(110) AgNiPt2 surface (P4/mmm, tetragonal), 3.9-Å-thick slab by DFT-r2SCAN → calculated band gap 0.00 eV